Simulation summary

[r²SCAN] barium silicide (BaSi2) [R-3m]: density of states N(E) averaged over approximately E_F ± 0.4 eV = 0.291 states/eV per atom
[SevenNet-0 (machine-learned potential)] alpha-cristobalite-type beryllium difluoride, O_F center, 1/16 substitution: substitutional energy = 3.63 eV
[r²SCAN] Zr4NbCN4 [R-3m], Nb_Zr^0 center (next to 6 N), 30 atoms/cell: density of states N(E) averaged over approximately E_F ± 0.4 eV = 0.272 states/eV per atom
[SevenNet-l3i5 (machine-learned potential)] La4GeSb [P2_1/m] (remark: doubtful: it relaxed to a cell whose proportions differ from the given one's by over 8%): minimum optical phonon frequency ω_min at the Γ point (imaginary modes negative) = 33.57 cm⁻¹
[GGA-PBEsol] V5Se3S [Cm]: E_form = -0.80 eV per atom
[HSE] Nb3V3Pt2 (10-10) surface [R32], 6.1 Å thick layer: density of states N(E) averaged over approximately E_F ± 0.2 eV = 0.719 states/eV per atom
[PET-OMAD-S (machine-learned potential)] ordered In0.25Al0.75As0.25Sb0.75 [Cm] (remark: without LO-TO splitting): highest optical phonon frequency at Γ = 340 cm⁻¹
[PET-OMat-S (machine-learned potential)] caesium tetrachloroferrate(III) (CsFeCl4) [Pnma], V_Fe^0 center, 24-atom host supercell, chemical potentials taken from the elemental phases: formation energy E_f = 4.52 eV
[GGA-PBEsol] Ca3Au2Ga7 [C2/m], Sc substituting for Ca (16-fold site), 1 in 9: a-axis length = 9.545 Å, unit-cell parameter b = 5.508 Å, unit-cell edge length c = 9.244 Å, average distance from the dopant site to its 16 nearest neighbors = 3.223 Å, atomic volume change ΔΩ/Ω_0 = -1.532 %
[HSE12s] Y3Sb2S [P-3m1], (10-10) surface, 14.4 Å film (remark: doubtful): density of states N(E) averaged over approximately E_F ± 0.2 eV = 0.378 states/eV per atom
[optB88-vdW] BaWN3 (010) surface [C2/m], 7.7 Å thick layer: ionization potential (IP) = 3.11 eV
[r2SCAN+D3(BJ)] Hf5Bi4 (001) surface [I4/m], 7.6 Å thick layer: work function φ = 4.26 eV
[HSE] Sr2FeAuO6 (11-20) surface [R-3], 11.2 Å thick layer (remark: not the ground state): net magnetic moment μ = 0.40 μB/atom
[HSE] HfZrTi4N6 [P3m1], O_N center (site 2 of 6), 1/24 substitution: density of states N(E) averaged over approximately E_F ± 0.4 eV = 0.309 states/eV per atom
[B3PW91] ordered K0.25Li0.75TaO3 [Im-3]: calculated largest energy gap near the Fermi level = 4.764 eV, calculated energy separation between the highest filled and lowest empty states = 4.764 eV
[GGA-PBEsol] ordered Mg0.5Cd0.5Sn4Te5 [P4/m]: E_mix (ref. CdSn4Te5 and MgSn4Te5, both I4/m) = 0.486 meV/atom
[r²SCAN] lithium permanganate (LiMnO4) [Cmcm], Mg_Li center, 1/8 substitution: substitutional energy = -2.23 eV
[r²SCAN] Ni5InTe [P4/mmm], V_Ni^0 center (12-fold site), 28 atoms/cell: average displacement of first-nearest-neighbor atoms away from the defect site = -0.002 Å, maximum host-atom displacement Δr_max = 0.092 Å
[HISS] Co2ZnGe [P4/mmm]: density of states N(E) averaged over approximately E_F ± 0.2 eV = 0.367 states/eV per atom, Fermi-surface average of v_F = 2.481 10⁵ m/s
[HSE] AgInSn [P2/m], V_Sn^0 center, 24 atoms/cell: density of states N(E) averaged over approximately E_F ± 0.4 eV = 0.335 states/eV per atom
[HSE] Ca2Ir3NiGe4 [C222], Sn_Ge center (site 1 of 3), 1/12 substitution: substitutional energy = 0.55 eV
[GGA-PBEsol] ScAuZnAl (110) surface [F-43m], 4.5 Å thick layer: density of states N(E) averaged over approximately E_F ± 0.2 eV = 0.873 states/eV per atom
[GGA-PBEsol] Y3NbRu4 [P4/mmm], Ir_Ru center (8-fold site), 1/16 substitution: substitutional energy = -1.13 eV
[SCAN+rVV10] Ta2WGe6 (001) surface [C222], 13.4 Å thick layer: density of states N(E) averaged over approximately E_F ± 0.2 eV = 0.542 states/eV per atom